Calculated properties

L12 Rh3Zr (Pm-3m) / HSE06 / calculated bandgap: 0.00 eV
As4In2Sr3 (C2/m) / HSE06 / mean Sr–neighbor distance (5 nearest neighbors): 3.165 Å